Simulation summary

Calculations on hexagonal Ti4AlGeN2 (P-6m2) with PBEsol yield a ρ(300 K) of 20 uOhm cm.
Calculations on hexagonal Ni2SnSb (P-6m2) (biaxial ε∥ = +2.4%, (0001) plane) with r2SCAN yield a ρ(300 K) of 8 uOhm cm.
With PBEsol, we obtain for tetragonal CaLa2InN (P4/mmm) a ρ(300 K) of 78 uOhm cm.
Calculations on cubic Ir7In (Fm-3m) with PBEsol yield a ρ(300 K) of 8 uOhm cm.
With r2SCAN, we obtain for HfZr2Cu (P4/mmm) (on the lattice of HfZr2Ag) a ρ(300 K) of 44 uOhm cm.
With PBEsol, we obtain for tetragonal SrCd2Ga2 (I4/mmm) a ρ(300 K) of 11 uOhm cm.
With r2SCAN, we obtain for rhombohedral Zr3Nb3Ir2 (R32) a ρ(300 K) of 38 uOhm cm.
With PBEsol, we obtain for orthorhombic W2PtAg (Amm2) a ρ(300 K) of 72 uOhm cm.
Calculations on tetragonal Hf2PdSb3 (P-4m2) with r2SCAN yield a ρ(300 K) of 42 uOhm cm.
With PBEsol, we obtain for hexagonal HfVN2 (P-6) (lattice parameters set to NbVN2 values) a ρ(300 K) of 37 uOhm cm.
With PBEsol, we obtain for orthorhombic Zr3InN (Pmmm) a ρ(300 K) of 66 uOhm cm.
With PBEsol, we obtain for cubic Zr6RhNi (Pm-3) (lattice parameters set to Nb6RhNi values) a ρ(300 K) of 49 uOhm cm.
With r2SCAN, we obtain for orthorhombic CaNiAu (Imma) a ρ(300 K) of 18 uOhm cm.
With r2SCAN, we obtain for tetragonal LaZnAl (P4/nmm) a ρ(300 K) of 47 uOhm cm.
Calculations on AuCd5 (P-62m) with r2SCAN yield a ρ(300 K) of 7 uOhm cm.
Calculations on hexagonal YPd2Al (P6_3/mmc) with PBEsol yield a ρ(300 K) of 16 uOhm cm.